TPSS predicts that V_Sc× (site 1 of 2) in ordered Sc0.8Al0.2N [No. 12] (30 atoms per supercell) (remark: doubtful) has a total magnetic moment per cell of 1.069 Bohr magnetons.
DFT (PBEsol) predicts that the CsCl-type RbI (110) surface (slab thickness = 12.3 Å) has a surface energy σ of 0.1 J m-2.
DFT (PBEsol) predicts that the (110) surface of Ta2CuAl [Pmmm] (9.2 Å film) has a mean distance to the closest neighbouring atom of 2.694 Å, a slab thickness between the outermost nuclei of 7.508 Å and a shortest interatomic distance of 2.651 Å.
DFT-LDA predicts that the ordered Ge0.8Si0.2 (100) surface [No. 12] (H-capped slab of thickness 5.7 Å) (remark: doubtful: the cell's symmetry or starting geometry may have kept it from a lower structure) has an EA of 3.5 eV.
DFT (PBE) predicts that a sheet of In3Te2S (remark: doubtful: it includes the strain energy of another functional's geometry) has a mixing energy relative to isostructural InTe and InS sheets of 6.077 meV/atom.
SCAN gives a neutral Ti-on-Nb antisite in TiNb2Al9 [C2/m] (24-atom cell) a density of states N(E) averaged over approximately EF ± 0.4 eV of 0.302 states/eV per atom.
vdW-DF-cx gives a 2D slab of PbSiCSn [No. 25] (1-layer-thick film) a calculated energy band gap of 0.0 eV.
rev-vdW-DF2 predicts that a sheet of Hf2Sn2S3Se5 [Cm] (2 layers) has a conduction-band effective mass of 0.61 mₑ.
DFT-LDA predicts that CuLi2O2 [No. 12] (remark: doubtful) has a density of states N(E) averaged over approximately EF ± 0.4 eV of 0.442 states/eV per atom.
PBE+D3 predicts that a sheet of Sb2Se2Te [R-3m] (2 layers) has a conduction-band effective mass of 0.10 mₑ.
PET-OMAD-S (machine-learned potential) gives the Zn2CaP2 (11-20) surface [No. 164] (slab thickness = 8.0 Å) a surface energy σ of 0.9 J m-2.
DFT (PBE) predicts that V_Si× (next to 4 Ge, 1 Mo, 1 Si and 4 W) in MoW2Ge2Si4 [No. 44] (27 atoms per supercell) has a density of states N(E) averaged over approximately EF ± 0.4 eV of 0.367 states/eV per atom.
PBE+D3(BJ) gives claudetite (As2O3) [P21/c] an average nearest-neighbor distance around As (CN = 3) of 1.840 Å.
PET-OMAD-S (machine-learned potential) predicts that ordered PtGe0.5Si0.5 [No. 26] (remark: without LO-TO splitting) has a highest Γ-point phonon frequency of 380 cm^-1.
HSEsol gives Sb_As× (site 4 of 4) in ordered Ga0.6Al0.4As0.8Sb0.2 [No. 160] (30 atoms per supercell) a calculated largest gap near EF of 0.850 eV and a calculated HOMO-LUMO gap of 0.850 eV.
DFT (PBE) predicts that PdTe2 [P-3m1] has a density of states N(E) averaged over approximately EF ± 0.4 eV of 0.422 states/eV per atom.